Calculated properties

Crystal & System & Theory & Remark & Result \\
\hline
bare anatase TiO2(101) & ordered monolayer of the phosphonic acid C11H25O3P (R-PO(OH)2 → RPO3H* + H*, R = undecyl, H* on a surface anion), 5.17 molecules per nm², 2 per cell & rev-vdW-DF2 & this kind of calculation missed its lab check; protons moved, so the layer isn't quite the equation's product & monolayer thickness (from the uncoated surface's top atom to the molecules', not counting H) 15.6 Å \\
ZnO & lithium–hydrogen complex ($\mathrm{Li_{Zn}}$–$\mathrm{H_{i}}$), charge 0, C3v symmetry, local vibrational mode: the highest of 5, mainly a stretch of O-H & DFT-r2SCAN & - & harmonic wavenumber 3738 cm-1; harmonic wavenumber (D in place of the defect's H) 2717 cm-1; harmonic wavenumber (¹⁸O in place of ¹⁶O at an O 0.97 Å from the defect's H) 3726 cm-1 \\